First-principles data

Calculations on InGa2AlSb4 in C2 with r2SCAN yield a median of the energy distribution of optical transitions of 3.389 eV. With r2SCAN+rVV10, we obtain for Sb2STe2 in P2/m (+2% axial strain along [010] at fixed cross-section) a median of the energy distribution of optical transitions of 1.846 eV, a ΔE vs. the undeformed cell of 2.838 meV atom⁻¹ and a uniaxial stress (tension positive) of 1.522 GPa. Calculations on SnGe2SiSe8 in P-4 with PBEsol yield a median of the energy distribution of optical transitions of 4.403 eV. With r2SCAN, we obtain for MgLiCuSiSTe3 in P1 a median of the energy distribution of optical transitions of 4.991 eV.